At the DFT-HSE06 level, C₁₂H₈B₂Br₂O₂ [No. 14] shows a calculated minimum vertical gap between the valence and conduction bands of 3.94 eV and a calculated Eg^SOC of 3.45 eV.
According to DFT-r2SCAN, HfZr₂C₂ [No. 71] has an average volume per atom of 15.4 A^3/atom.
According to DFT-r2SCAN, GdTl₃ [No. 221] has a second-order elastic constant C11 of 72.2 GPa, a second-order elastic constant C12 of 44.0 GPa and a second-order elastic constant C44 of 23.4 GPa.
At the DFT-r2SCAN level, Y₂Au₄ZnIn [No. 123] shows a density of states at the Fermi level with spin-orbit coupling of 0.41 per eV per atom.
At the DFT-r2SCAN level, alpha-K₃NiO₂ shows an average electron effective mass of 11.00 m0.
According to r2SCAN+U, BaSr₄Fe₅O₁₅ [No. 123] has a Drude plasma frequency of 3.14 eV, a root-mean-square Fermi velocity of 6.18 ×10⁵ m/s, a figure of merit ρ0λ of 32.5 ×10⁻¹⁶ Ω m², a minimum unscreened plasma frequency of 2.54 eV, a largest principal value of ωp of 3.40 eV and a product of bulk resistivity and mean free path (ρ0λ) along the optimal axis of 28.7 ×10⁻¹⁶ Ω m².
At the DFT-r2SCAN level, Y2BiSbO8 [Cmmm] shows an energy separation between the two highest valence bands of 0.25 eV.
According to r2SCAN+U, Cs₂Cu(SeO₄)₂ [No. 2] has an average volume per atom of 21.1 A^3/atom.